BaPt2Si [P63/mmc] | LDA (remark: doubtful: it includes the strain energy of another functional's geometry) | enthalpy of formation -0.81 eV atom⁻¹